Simulation summary

crystal, system, theory, remark, result
wurtzite CoO(0001) with 5.7 bridging OH per nm² (a model of cobalt's native oxide), "reaction C2H5O* → C2H4 + OH* at a full inhibitor layer of ethanol (bound by EtOH + OH* → C2H5O* + H2O; 5.7 per nm²), 1.40 nm² cell", optB88-vdW//r2SCAN+rVV10, r2SCAN+rVV10 missed its lab check on layers' densities and losses; the reference surface relaxed to a lower form; this method nearly closes the oxide's gap, largest barrier from a minimum on the path itself 2.05 eV; desorption energy of the gaseous product 0.80 eV
"TiN(111), with a full layer of O in the places of the next N, and H on one O in three, carrying the product of O-H* + Ru(EtCp)2 → O-Ru(EtCp)* + EtCpH", "reaction Ru(EtCp)* + H2 → RuH(EtCp)* + H* (with that H on an atom that held the fragment), 0.93 nm² cell, gas at 10 Pa", transition-state theory on optB88-vdW//r2SCAN+rVV10, not checked against measurements; the precursor's own reaction is doubtful; the reference surface relaxed to a lower form, "Arrhenius activation energy of the reaction from the adsorbed state (250 °C) 0.60 eV; log10 of the rate constant of the reaction from the adsorbed state in s⁻¹ (250 °C) 5.3; log10 of the forward rate per site in s⁻¹, ignoring the reverse reaction (250 °C) -2.2"
clean W(110), "reaction Ru(tmm)(CO)3 → C7H5O3Ru* + H* (by C-H scission; Ru(tmm)(CO)3 = tricarbonyl(trimethylenemethane)ruthenium) at a full inhibitor layer of aniline (bound by aniline → C6H6N* + ½ H2; 2.7 per nm²), less one molecule per cell,, 1.48 nm² cell, gas at 10 Pa", transition-state theory on optB88-vdW//r2SCAN+rVV10, not checked against measurements; assumes that the H is carried off; with estimated vibrations, "log10 of the net rate per site in s⁻¹, ignoring competing reactions (150 °C) 4.2; log10 of the net rate per site in s⁻¹, ignoring competing reactions (250 °C) 4.2; log10 of the net rate per site in s⁻¹, ignoring competing reactions (350 °C) 4.1"
amorphous Al2O3 surface with an OH density of 7.2 nm⁻², "reaction MoF6 → MoF5* + F* at a full inhibitor layer of butylphosphonic acid (bound by BuPO3H2 + OH* → PC4H10O3* + H2O; 5.4 per nm²), less one molecule per cell,, 1.11 nm² cell", optB88-vdW//r2SCAN+rVV10, not checked against measurements; a higher saddle may lie on the way; an unconfirmed saddle; one patch of a glass that a learned potential made; the reference layer relaxed to a lower form; the slab has a lower form, "shift of the transition-state energy by the inhibitor (inhibited less uninhibited surface, each at its best site) 0.93 eV"
amorphous SiO2 surface with an OH density of 4.1 nm⁻², "reaction CoCp(CO)2 → Co(C5H5)(CO)* + CO (CoCp(CO)2 = dicarbonyl(cyclopentadienyl)cobalt) at a full inhibitor layer of bis(dimethylamino)dimethylsilane (bound by SiMe2(NMe2)2 + H* → SiC4H12N* + C2H7N; 2.1 per nm²), 1.45 nm² cell", HSE06-D3(BJ)//r2SCAN+rVV10, not checked against measurements; its electronic state is in doubt; one patch of a glass that a learned potential made; the slab has a lower form, "transition-state energy (relative to the separated reactants) 1.40 eV; activation barrier (from the adsorbed state) 2.06 eV; shift of the transition-state energy by the inhibitor (inhibited less uninhibited surface, each at its best site) 0.30 eV"
clean Ru(0001), "tricarbonyl(trimethylenemethane)ruthenium adsorbed on a full inhibitor layer of (3-aminopropyl)triethoxysilane (bound by APTES → SiC9H22NO3* + ½ H2; 1.3 per nm²), 1.57 nm² cell", optB88-vdW//r2SCAN+rVV10, not checked against measurements; it binds more strongly between the inhibitors, molecular adsorption energy (negative if bound) -0.74 eV
clean Pt(111), "(ethylcyclopentadienyl)(pyrrolyl)ruthenium adsorbed, 1.07 nm² cell", transition-state theory on r2SCAN+rVV10, "a lower, reacted state exists; its electronic state is in doubt", Arrhenius activation energy of molecular desorption (250 °C) 2.25 eV; log10 of the prefactor of molecular desorption in s⁻¹ (250 °C) 18.5; log10 of the rate constant of molecular desorption in s⁻¹ (150 °C) -8.3; log10 of the rate constant of molecular desorption in s⁻¹ (250 °C) -3.2; log10 of the rate constant of molecular desorption in s⁻¹ (350 °C) 0.3; log10 of the rate constant of molecular desorption in s⁻¹ (450 °C) 2.7
"(2×1) O adlayer at half-monolayer coverage in the threefold hollows of W(110), against amorphous SiO2 with an OH density of 4.1 nm⁻²", "initial uptake of RuO4 with no inhibitor, precursor at 10 Pa", transition-state theory on r2SCAN+rVV10 (no better than guessing on published processes), "this method missed its lab check on sticking probabilities; first steps on ideal surfaces, not a film's selectivity; one patch of a glass that a learned potential made; the limits are for a further step that takes 1 s or no time; the slab has a lower form; this approach missed its lab check on selectivity; uptake on O-covered W may be too high", lower limit of log10 of the uptake rate on O-covered W over that on SiO2 (150 °C) 11.3; lower limit of log10 of the uptake rate on O-covered W over that on SiO2 (250 °C) 10.0; lower limit of log10 of the uptake rate on O-covered W over that on SiO2 (350 °C) 9.1; upper limit of log10 of the uptake rate on O-covered W over that on SiO2 (150 °C) 23.4; upper limit of log10 of the uptake rate on O-covered W over that on SiO2 (250 °C) 22.0; upper limit of log10 of the uptake rate on O-covered W over that on SiO2 (350 °C) 21.1
wurtzite ZnO(0001) surface hydroxylated with 5.6 OH/nm² at bridging sites, "reaction O-H* + Ru(dmbd)(CO)3 → O-Ru(CO)3(dmbd·H)* (Ru(dmbd)(CO)3 = tricarbonyl(2,3-dimethylbutadiene)ruthenium), 1.08 nm² cell", HSE06-D3(BJ)//r2SCAN+rVV10, "r2SCAN+rVV10 missed its lab check on barriers; a lower path may exist; a lower, reacted state exists; the polar slab has an unscreened field", activation barrier (from the adsorbed state) 1.75 eV
clean Cu(111), "reaction [C6H5N]H* + AlH3(NMe3) → [C6H5N]AlH2(NMe3)* + H2 (AlH3(NMe3) = trihydrido(trimethylamine)aluminium) at a full inhibitor layer of aniline (bound by aniline → C6H6N* + ½ H2; 5.4 per nm²), 1.48 nm² cell, gas at 10 Pa", transition-state theory on r2SCAN+rVV10, "not checked against measurements; from a constrained structure, not a true saddle; with estimated vibrations", log10 of the prefactor of the reaction from the adsorbed state in s⁻¹ (250 °C) 12.3; log10 of the rate constant of the reaction from the adsorbed state in s⁻¹ (250 °C) -29.2
amorphous HfO2 surface with an OH density of 6.7 nm⁻², "tetrakis(dimethylamido)hafnium adsorbed on a full inhibitor layer of phenylphosphonic acid (bound by PhPO3H2 + OH* → PC6H5O3* + H* + H2O; 3.3 per nm²), less one molecule per cell,, 1.19 nm² cell", optB88-vdW//r2SCAN+rVV10, not checked against measurements; one patch of a glass that a learned potential made, molecular adsorption energy (negative if bound) -1.31 eV
amorphous MoO3 with 4.1 OH per nm² (a model of molybdenum's native oxide), "bis(ethylcyclopentadienyl)ruthenium adsorbed on a full inhibitor layer of pyridine (bound by pyridine → C5H4N* + H*; 2.0 per nm²), 1.46 nm² cell", transition-state theory on HSE06-D3(BJ)//r2SCAN+rVV10, not checked against measurements; a structure isn't fully relaxed; one patch of a glass that a learned potential made; with estimated vibrations, Arrhenius activation energy of molecular desorption (250 °C) 0.77 eV; log10 of the rate constant of molecular desorption in s⁻¹ (150 °C) 9.0; log10 of the rate constant of molecular desorption in s⁻¹ (250 °C) 10.8; log10 of the rate constant of molecular desorption in s⁻¹ (350 °C) 12.0
hydrogen-terminated silicon (110) surface with one H atom on each topmost Si, "reaction Si-H* + HfCp(NMe2)3 → Si-Hf(NMe2)3* + CpH (HfCp(NMe2)3 = (cyclopentadienyl)tris(dimethylamido)hafnium), 1.25 nm² cell, gas at 10 Pa", transition-state theory on r2SCAN+rVV10, this method missed its lab check on sticking probabilities; with estimated vibrations, log10 of the prefactor of the reaction from the adsorbed state in s⁻¹ (250 °C) 12.4; log10 of the rate constant of the reaction from the adsorbed state in s⁻¹ (250 °C) -10.2
"β-Si3N4(0001) with 6.0 OH and 6.0 NH per nm², carrying the product of Mo(cht)(CO)3 → Mo(cht)(CO)2* + CO", "reaction Mo(cht)(CO)2* + H2 → Mo(cht)(CO)2(H2) (which leaves the surface), 1.50 nm² cell", r2SCAN+rVV10, the precursor's own reaction is doubtful; the slab has a lower form, Mo-H distance at the transition state (a bond that the reaction forms) 2.33 Å; Mo-O distance at the transition state (a bond that the reaction breaks) 2.71 Å; lower bound on the transition state's imaginary frequency 110 cm-1; zero-point correction to the transition-state energy (relative to the separated reactants) 0.09 eV
clean Co(0001), "reaction CoCp2 → Co(C5H5)* + C5H5* (CoCp2 = bis(cyclopentadienyl)cobalt) at a full inhibitor layer of acetic acid (bound by AcOH → C2H3O2* + ½ H2; 6.8 per nm²), less one molecule per cell,, 1.47 nm² cell", rev-vdW-DF2//r2SCAN+rVV10, "not checked against measurements; a structure isn't fully relaxed; from a constrained structure, not a true saddle; its electronic state is in doubt; the inhibitors move aside, over an unknown barrier", activation barrier (from the adsorbed state) 4.47 eV
hydroxylated hexagonal La2O3(0001) slab with a surface OH concentration of 10.0 nm⁻², "reaction MoF6 → MoF5* + F*, 1.20 nm² cell, gas at 10 Pa", transition-state theory on r2SCAN+rVV10, "this method missed its lab check on sticking probabilities; other bonds change too; the slab has a lower form; the surface has many forms, and lower ones may exist", log10 of the reverse rate constant in s⁻¹ (250 °C) 5.9
"bare TaN(100) (cubic, distorted)", "reaction MoO2Br2 → MoO2Br* + Br*, 1.54 nm² cell", r2SCAN+rVV10, this method missed its lab check on barriers; a structure isn't fully relaxed; other bonds change too; the ideal slab's distortion is peculiar to this cell, activation barrier (from the adsorbed state) 0.57 eV; transition-state energy (relative to the separated reactants) -6.18 eV
Ru(0001) surface covered by disordered RuO2 with 3.8 OH/nm² (Ru native-oxide model), "reaction O-H* + Ru(chd)(CO)3 → O-Ru(CO)3(chd·H)* (Ru(chd)(CO)3 = tricarbonyl(1,3-cyclohexadiene)ruthenium), 1.57 nm² cell", optB88-vdW//r2SCAN+rVV10, r2SCAN+rVV10 missed its lab check on barriers; its electronic state is in doubt; one patch of a glass that a learned potential made; other bonds change too, transition-state energy (relative to the separated reactants) 0.20 eV; largest barrier from a minimum on the path itself 1.54 eV
clean (001) surface of C54-TiSi2, "H2O adsorbed on a full inhibitor layer of bis(dimethylamino)dimethylsilane (bound by SiMe2(NMe2)2 → SiC4H12N* + C2H6N*; 1.3 per nm²), 1.57 nm² cell, gas at 10 Pa", transition-state theory on optB88-vdW//r2SCAN+rVV10, r2SCAN+rVV10 missed its lab check on layers' densities and losses; the slab has a lower form, "log10 of the equilibrium fractional coverage by the intact molecule, ignoring reactions (250 °C) -5.2"
"AlN(0001), with NH2 on three in four of the top Al atoms and NH3 on the rest, carrying the product of RuCpEt(CO)2 → Ru(C5H5)Et(CO)* + CO", "reaction Ru(C5H5)Et(CO)* + H2 → RuHEt(CO)* + CpH, 1.00 nm² cell, gas at 10 Pa", transition-state theory on rev-vdW-DF2//r2SCAN+rVV10, not checked against measurements; other bonds change too; the polar slab has an unscreened field; the precursor's own reaction is doubtful; with estimated vibrations, "log10 of the net rate per site in s⁻¹, ignoring competing reactions (150 °C) -7.5; log10 of the net rate per site in s⁻¹, ignoring competing reactions (250 °C) -5.4; log10 of the net rate per site in s⁻¹, ignoring competing reactions (350 °C) -4.0; log10 of the net rate per site in s⁻¹, ignoring competing reactions (450 °C) -3.1"
"bare CoSi2(111), ending in a Si-Co-Si trilayer", "HfCl4 adsorbed on a full inhibitor layer of (dimethylamino)trimethylsilane (bound by SiMe3(NMe2) → SiC5H14N* + H*; 2.7 per nm²), 1.10 nm² cell", r2SCAN+rVV10, -, shortest distance from the molecule's Hf to an inhibitor's H 2.90 Å; height of the precursor's Hf above the undisturbed layer's top heavy atom 2.3 Å; net Bader charge of the adsorbed molecule 0.00 e
"clean NiSi(010) (Pnma setting, b the shortest axis)", "reaction [C4H9S]* + Ru(EtCp)2 → EtCp* + [C4H9S]Ru(EtCp) (Ru(EtCp)2 = bis(ethylcyclopentadienyl)ruthenium) at a full inhibitor layer of butanethiol (bound by BuSH → C4H9S* + H*; 4.4 per nm²), less one molecule per cell,, 1.13 nm² cell", optB88-vdW//r2SCAN+rVV10, not checked against measurements; the reference layer relaxed to a lower form; the slab has a lower form, reaction energy (from the separated reactants to the separated products) 2.45 eV
"4H-SiC(0001), with one H on each top Si atom", "reaction Si-H* + Hf(MeCp)2Me(OMe) → Si-OMe* + HfH(MeCp)2Me (Hf(MeCp)2Me(OMe) = methoxo(methyl)bis(methylcyclopentadienyl)hafnium), 0.98 nm² cell", r2SCAN+rVV10, not checked against measurements; on the hexagonally stacked one of this polytype's two terraces, reaction energy (from the separated reactants to the adsorbed products) -0.15 eV; reaction energy (from the separated reactants to the separated products) 0.49 eV; desorption energy of the gaseous product 0.64 eV
"W-terminated WC(0001), bare", "reaction MoO2Cl2 → MoO2Cl* + Cl*, 0.88 nm² cell, gas at 10 Pa", transition-state theory on rev-vdW-DF2//r2SCAN+rVV10, "this method missed its lab check on sticking probabilities; a bond of the adsorbed molecule is much longer than in the gas; a lower, reacted state exists; a structure isn't fully relaxed; an upper limit; no saddle was found", "log10 of the net rate per site in s⁻¹, ignoring competing reactions (150 °C) 4.3; log10 of the net rate per site in s⁻¹, ignoring competing reactions (250 °C) 4.2; log10 of the net rate per site in s⁻¹, ignoring competing reactions (350 °C) 4.2; log10 of the net rate per site in s⁻¹, ignoring competing reactions (450 °C) 4.1"
"Si0.5Ge0.5(100) carrying OH on the Si and H on the Ge of each dimer, alternately on either side of the row", "reaction O-H* + MoF6 → O-MoF5* + HF, 1.22 nm² cell", r2SCAN+rVV10, not checked against measurements; one random arrangement of the alloy, reaction energy (from the separated reactants to the adsorbed products) -1.26 eV; reaction energy (from the separated reactants to the separated products) -0.87 eV; desorption energy of the gaseous product 0.39 eV
clean Rh(111), "tricarbonyl(trimethylenemethane)ruthenium adsorbed on a full inhibitor layer of aniline (bound by aniline → C6H6N* + ½ H2; 3.0 per nm²), 0.99 nm² cell", transition-state theory on rev-vdW-DF2//r2SCAN+rVV10, not checked against measurements; its electronic state is in doubt; r2SCAN+rVV10's magnetism here may be an artefact; with estimated vibrations, Arrhenius activation energy of molecular desorption (250 °C) 0.54 eV; log10 of the rate constant of molecular desorption in s⁻¹ (150 °C) 11.1; log10 of the rate constant of molecular desorption in s⁻¹ (250 °C) 12.4
"amorphous Ta2O5 with 4.7 OH per nm², carrying the product of Ru(PhEt)(Et-chd) → RuC8H12* + C8H10* (and then C8H10 leaves to the gas)", "reaction Ru(Et-chd)* + H2 → Ru(H2)* + Et-chd (with the co-reactant's H-H bond parted), 1.27 nm² cell, gas at 10 Pa", transition-state theory on rev-vdW-DF2//r2SCAN+rVV10, not checked against measurements; a barrierless path may exist; a higher saddle may lie on the way; a lower path may exist; includes a rearrangement of the surface; one patch of a glass that a learned potential made; the precursor's own reaction is doubtful; the slab has a lower form, "log10 of the net rate per site in s⁻¹, ignoring competing reactions (150 °C) -13.1; log10 of the net rate per site in s⁻¹, ignoring competing reactions (250 °C) -10.1; log10 of the net rate per site in s⁻¹, ignoring competing reactions (350 °C) -8.0; log10 of the net rate per site in s⁻¹, ignoring competing reactions (450 °C) -6.5"
"amorphous WO3 with 4.1 OH per nm² (a model of tungsten's native oxide), carrying the product of O-H* + Mo(MeCp)(CO)2(NO) → O-Mo(CO)2(NO)* + MeCpH", "reaction Mo(CO)2(NO)* + H2 → MoH(CO)2(NO)* + H* (with that H on an atom that held the fragment), 1.46 nm² cell", r2SCAN+rVV10, not checked against measurements; a lower path may exist; one patch of a glass that a learned potential made; the path was followed in a higher electronic state; the precursor's own reaction is doubtful, transition-state energy (relative to the separated reactants) 1.23 eV